Calculated properties

optB88-vdW predicts that Ra$_2$ZrSnO$_6$ (Fm$\bar{3}$m, #225) (remark: doubtful: it includes the strain energy of another functional's geometry) has a ΔH$_f$ of -3.03 eV per atom.
HSE06 predicts that Y$_4$AgZn (P4/mmm, #123) (remark: doubtful: it includes the strain energy of another functional's geometry) has a ΔH$_f$ of -0.23 eV per atom.
BEEF-vdW gives Al$_3$PAsSb (C222$_1$, #20) a ΔH$_f$ of -0.40 eV per atom.
LDA gives Ba2IrH5 (I4mm) a ΔH$_f$ of -0.80 eV per atom.
r²SCAN predicts that WPtCu (P4/nmm, #129) has a ΔH$_f$ of -0.15 eV per atom.
PBEsol gives Cs$_2$LiRhF$_6$ (P$\bar{3}$m1, #164) a ΔH$_f$ of -2.41 eV per atom.
RPA@r²SCAN gives CoAlSi (F-43m) a ΔH$_f$ of -0.28 eV per atom.
HSE06 predicts that TiTaWAl (F$\bar{4}$3m, #216) has a ΔH$_f$ of -0.23 eV per atom.
r²SCAN+SOC gives AuGaSnS$_4$ (I$\bar{4}$, #82) a ΔH$_f$ of -0.46 eV per atom.
r²SCAN+rVV10 predicts that Y$_2$ScRh$_3$Ni$_6$ (C2/m, #12) has a ΔH$_f$ of -0.35 eV per atom.
optPBE-vdW gives BaY$_2$O$_3$ (C2/m, #12) a ΔH$_f$ of -3.02 eV per atom.
r²SCAN predicts that YRhPdZn (F$\bar{4}$3m, #216) has a ΔH$_f$ of -0.70 eV per atom.